Simulation summary

Al2W5 (R-3m) | PBEsol | lowest optical phonon at the zone centre (negative if imaginary): 102.7 cm⁻¹
Sr3Sc2O6 (I4/mmm) | SevenNet-l3i5 (machine-learned potential) | energy of formation: -3.10 eV/atom
Cs2CaCd2S4 (C2/m), -1.2% uniaxial strain along [100] | HISS+SOC | calculated band gap: 3.46 eV
Mo3WN4 (P-6m2), -1.6% uniaxial strain along [11-20] | r2SCAN | lattice constant c: 2.870 Å | density: 10.92 g/cm³ | mean distance to the nearest neighbour: 2.155 Å | shortest distance from W to its first shell of neighbours: 2.159 Å | longest distance from W to its first shell of neighbours: 2.173 Å | mean transverse strain: 0.370 %
HfZrN2O (I4mm), at 3 GPa | HSE06 | calculated band gap: 2.88 eV
Li3TaS3Te (R3m) | DSH | calculated smallest direct gap: 4.990 eV
TaNi2In (Fm-3m) | MN12-SX | density of states within about 0.2 eV of the Fermi level: 0.324 states/eV per atom | mean Fermi velocity: 6.480 10⁵ m/s
HfZrHg2 (P4mm) | PBEsol (remark: doubtful: the cell is unstable against strain in DFT) | elastic constant C11: 99.72 GPa | elastic constant C12: 142.7 GPa | elastic constant C13: 93.17 GPa | elastic constant C33: 161.0 GPa | elastic constant C44: 52.10 GPa